DFT results

1. Ag8 F6 S1 (R$\bar{3}$, No. 148): r²SCAN+rVV10 calculated electronic band gap 0.30 eV